Computed values

Within ωB97X-D3(BJ), gaseous Mg(OH)(dmap)⁻ (doublet, anion of: (1-dimethylamino-2-propoxo)(hydroxo)magnesium) (remark: the ion is at best metastable) is found to have a shortest Mg–O bond length (central atom to ligand) of 1.897 Å, a maximum Mg–O distance (central atom to ligand) of 1.925 Å, a R_Mg–N of 2.259 Å, a min ∠N-Mg-O of 82 degrees, a maximum N–Mg–O valence angle of 95 degrees and an O–Mg–O angle of 123 degrees.